[DFT-r2SCAN] diamond (Fd-3m) with 0.781% of the C atoms replaced by Sn (1.4×10²¹ cm⁻³), periodically doped with neutral impurities, r2SCAN cell parameters from before doping: mean linear lattice strain if the cell were freed = 0.808 %, linear lattice strain per dopant density = 5.83 Å³
[DFT-r2SCAN] substitutionally Mo-doped Zn2SnO4 (P4122) (6.25% of Zn sites, 1.5×10²¹ cm⁻³), ordered neutral dopant array, site with 6 oxygen neighbours, undoped r2SCAN cell (remark: not checked against measurements): mean linear lattice strain if the cell were freed = 0.525 %, lattice strain along c if the cell were freed = 0.582 %, lattice strain perpendicular to c if the cell were freed = 0.496 %, linear lattice strain per dopant density = 3.40 Å³, computed change in the band gap from the dopants' lattice strain alone = -0.067 eV